Calculated properties

We ran DFT (r2SCAN) on Eu$_2$Pd$_2$In (C2/c) and found that its plasma frequency is 2.30 eV, its rms band velocity at the Fermi level is 2.79 ×10⁵ m/s, its resistivity–mean free path product (ρλ) is 30.2 ×10⁻¹⁶ Ω m², its min. plasma freq. is 1.96 eV, its maximum Drude plasma frequency is 2.78 eV and its ρλ along the most favorable axis is 22.4 ×10⁻¹⁶ Ω m².
When RbNa2PdO2 (Pnnm) is calculated with DFT (r2SCAN), the nearest-neighbour bond length d(Pd–O) is 1.95 angstrom, the nearest-neighbour bond length d(Na–O) is 2.26 angstrom and the nearest-neighbour bond length d(Rb–O) is 3.01 angstrom.